Calculated properties

A gain peak (mostly the O-H stretch of hydrogen-bonded OH bonded to Si) in the infrared difference spectrum (after less before, reacting groups only, field normal to the surface, 20 cm-1 line width) of the step O-HfBr3* + NH3 → O-HfBr2(NH2)* + HBr (earlier: HfBr4 binds at O-H and loses Br as HBr) on low-cristobalite SiO<sub>2</sub>(101) (single-silanol coverage: 4.9 nm⁻²) (cell area 1.6 nm²) was studied in r2SCAN+rVV10 (remark: not checked against measurements; the product may have lower forms), where its IR intensity gain per cell, expressed as a single line of equal peak height equals 310 km/mol.